DFT results

When a neutral Sb-on-In antisite (next to 3 As and 1 Sb) in In3Al3As4Sb2 in Cm (36-atom cell) is calculated with rev-vdW-DF2, the calculated gap between filled and empty levels is 0.000 eV.